Si dangling bond bonded to two Si atoms and one O atom near the SiO₂/strained Si₀.₇₅Ge₀.₂₅(001) interface, Si₀.₇₅Ge₀.₂₅ at the in-plane lattice constant of Si, 0.7 Å into the Si0.75Ge0.25 from interface 2, total charge 0, reaction: Si-H → bare Si + H on a nearby anion by r2SCAN meta-GGA (remark: one path at one site in one model; only H's modes are counted; the same calculation in HSE06 missed its lab check) → ZPE(TS) − ZPE(initial state), H isotope -0.079 eV, zero-point vibrational energy (ZPVE) correction to the forward barrier height, deuterium case -0.056 eV, ΔE_ZPE,rev (H) -0.165 eV, change in reverse barrier height due to zero-point energy, D case -0.117 eV, zero-point energy correction to the reaction energy, with hydrogen 0.086 eV, ZPE correction to the reaction energy (D) 0.061 eV
near-interfacial V_O in an amorphous SiO₂/InGaZnO₄ bilayer, both layers amorphous, 0.7 Å into the amorphous InGaZnO4 from interface 2, total charge +2, reaction: H in the O vacancy + H on a nearby anion → the vacancy + H2 by r2SCAN meta-GGA (remark: one path at one site in one model; may include a change elsewhere in the stack; only H's modes are counted, with one too many at the saddle; not checked against measurements) → ZPE(TS) − ZPE(initial state), H isotope -0.138 eV, zero-point vibrational energy (ZPVE) correction to the forward barrier height, deuterium case -0.098 eV, ΔE_ZPE,rev (H) -0.038 eV, change in reverse barrier height due to zero-point energy, D case -0.027 eV, zero-point energy correction to the reaction energy, with hydrogen -0.100 eV, ZPE correction to the reaction energy (D) -0.071 eV